DFT results

Compound & Case & Theory & Remark & Result \\
\hline
TiN(100) (clean surface) & tricarbonyl(trimethylenemethane)ruthenium adsorbed on a full inhibitor layer of thiophene (bound by thiophene → C4H3S* + ½ H2; 3.9 per nm²), less one molecule per cell,, cell footprint 1.78 nm², gas pressure set to 10 Pa & transition-state theory on rev-vdW-DF2//r2SCAN+rVV10 & not checked against measurements; with estimated vibrations & log10 θeq of the intact molecule at 250 °C, neglecting reactions -4.3 \\
clean (0001) surface of ruthenium & (tert-butylimido)tris(dimethylamido)tantalum adsorbed on a full inhibitor layer of aniline (bound by aniline → C6H6N* + ½ H2; 1.9 per nm²), less one molecule per cell,, cell footprint 1.57 nm², gas pressure set to 10 Pa & transition-state theory on optB88-vdW//r2SCAN+rVV10 & not checked against measurements; with estimated vibrations & log10 θeq of the intact molecule at 250 °C, neglecting reactions 0.0 \\
amorphous Si3N4 with 4.3 NH2 and 4.3 NH per nm² & MoO2Br2 adsorbed on a full inhibitor layer of acetylacetone (enol) (bound by Hacac + NH2* → C5H7O2* + NH3; 3.4 per nm²), 1.16 nm² cell, gas at 10 Pa & transition-state theory on optB88-vdW//r2SCAN+rVV10 & not checked against measurements; one patch of a glass that a learned potential made; the slab has a lower form; with estimated vibrations & log10 θeq of the intact molecule at 400 °C, neglecting reactions -6.0 \\
amorphous SiO2 with 4.1 OH/nm² & MoO2Cl2 adsorbed on a full inhibitor layer of benzotriazole (bound by benzotriazole + OH* → C6H4N3* + H2O; 2.1 per nm²), less one molecule per cell,, cell footprint 1.45 nm², gas pressure set to 10 Pa & transition-state theory on ωB97M-V//r2SCAN+rVV10 & not checked against measurements; a better pose may have been missed; one patch of a glass that a learned potential made; the reference layer relaxed to a lower form; the slab has a lower form; with estimated vibrations & log10 θeq of the intact molecule at 400 °C, neglecting reactions -6.4 \\
amorphous MoO3 with 4.1 OH per nm² (a model of molybdenum's native oxide) & HfCl4 adsorbed on a full inhibitor layer of (dimethylamino)trimethylsilane (bound by SiMe3(NMe2) + H* → SiC3H9* + C2H7N; 2.7 per nm²), 1.46 nm² cell, gas at 10 Pa & transition-state theory on HSE06-D3(BJ)//r2SCAN+rVV10 & not checked against measurements; one patch of a glass that a learned potential made; with estimated vibrations & log10 θeq of the intact molecule at 250 °C, neglecting reactions -4.6 \\
clean (111) surface of copper & tetrakis(dimethylamido)hafnium adsorbed on a full inhibitor layer of benzenethiol (bound by PhSH → C6H5S* + ½ H2; 5.4 per nm²), less one molecule per cell,, cell footprint 1.48 nm², gas pressure set to 10 Pa & transition-state theory on optB88-vdW//r2SCAN+rVV10 & not checked against measurements; with estimated vibrations & log10 θeq of the intact molecule at 250 °C, neglecting reactions -8.0 \\
clean (110) surface of molybdenum & (1-ethyl-1,4-cyclohexadiene)(ethylbenzene)ruthenium adsorbed, cell footprint 1.12 nm², gas pressure set to 10 Pa & transition-state theory on optB88-vdW//r2SCAN+rVV10 & not checked against measurements; crowded by its periodic images; the adsorbed molecule has a nearly broken bond & log10 θeq of the intact molecule at 250 °C, neglecting reactions 0.0 \\
amorphous Ta2O5 with 4.7 OH/nm² & acetic acid adsorbed, cell footprint 1.27 nm², gas pressure set to 10 Pa & transition-state theory on optB88-vdW//r2SCAN+rVV10 & not checked against measurements; one patch of a glass that a learned potential made; the slab has a lower form & log10 θeq of the intact molecule at 250 °C, neglecting reactions 0.0 \\
amorphous HfO2 with 6.7 OH/nm² & dichlorobis(cyclopentadienyl)hafnium adsorbed on a full inhibitor layer of acetic acid (bound by AcOH + OH* → C2H3O2* + H2O; 6.7 per nm²), less one molecule per cell,, cell footprint 1.19 nm², gas pressure set to 10 Pa & transition-state theory on HSE06-D3(BJ)//r2SCAN+rVV10 & not checked against measurements; a better pose may have been missed; one patch of a glass that a learned potential made; with estimated vibrations & log10 θeq of the intact molecule at 250 °C, neglecting reactions -6.8 \\
bare W(110) & methoxo(methyl)bis(methylcyclopentadienyl)hafnium adsorbed on a full inhibitor layer of acetylacetone (enol) (bound by Hacac → C5H7O2* + ½ H2; 2.7 per nm²), 1.48 nm² cell, gas at 10 Pa & transition-state theory on optB88-vdW//r2SCAN+rVV10 & not checked against measurements; with estimated vibrations & log10 θeq of the intact molecule at 250 °C, neglecting reactions -6.3 \\
amorphous TiO2 with 4.1 OH/nm² & MoO2Cl2 adsorbed, cell footprint 1.46 nm², gas pressure set to 10 Pa & transition-state theory on HSE06-D3(BJ)//r2SCAN+rVV10 & not checked against measurements; one patch of a glass that a learned potential made & log10 θeq of the intact molecule at 250 °C, neglecting reactions -1.7 \\
amorphous Al2O3 with 7.2 OH/nm² & H2O adsorbed on a full inhibitor layer of aniline (bound by aniline + OH* → C6H6N* + H2O; 4.5 per nm²), cell footprint 1.11 nm², gas pressure set to 10 Pa & transition-state theory on rev-vdW-DF2//r2SCAN+rVV10 & r2SCAN+rVV10 missed its lab check on layers' densities and losses; one patch of a glass that a learned potential made; the slab has a lower form & log10 θeq of the intact molecule at 250 °C, neglecting reactions -4.9 \\
H-capped silicon (100)-(2×1) surface, one H on each atom of the dimers & B2H6 adsorbed, cell footprint 1.18 nm², gas pressure set to 10 Pa & transition-state theory on optB88-vdW//r2SCAN+rVV10 & not checked against measurements & log10 θeq of the intact molecule at 250 °C, neglecting reactions -8.2 \\
amorphous Si2N2O (1.7 NH2/nm², 3.4 OH/nm², 3.4 NH/nm²) & MoOCl4 adsorbed, cell footprint 1.18 nm², gas pressure set to 10 Pa & transition-state theory on rev-vdW-DF2//r2SCAN+rVV10 & not checked against measurements; one patch of a glass that a learned potential made; the slab has a lower form & log10 θeq of the intact molecule at 250 °C, neglecting reactions -4.7 \\